First-principles data

r2SCAN+rVV10 predicts that amorphous Al2O3 with F (rearranged, 3.6 O replaced per nm², 2 F added per O removed) (1.11 nm² cell) (remark: a rebuilt layer, which a real surface needn't reach; one patch of a glass that a learned potential made) has a mean length of the intact back bonds to O before the modification (surface Al bonded to 1 F of the added atoms) of 1.801 Å and a mean length of the intact back bonds to O after the modification (surface Al bonded to 1 F of the added atoms) of 1.763 Å.